Computed values

formula, symmetry, functional, average volume per atom [Å3/atom]
potassium cobalt oxide K5Co3O8, "P1, No. 1", r2SCAN+U, 16.2